Task: estimate the LDA result for Sc<sub>4</sub>O<sub>3</sub>Se<sub>2</sub>S [C2] (remark: doubtful: it includes the strain energy of another functional's geometry).
Answer: energy of mixing from Sc4O3S3 and Sc4O3Se3 in the R32 structure 0.716 meV/atom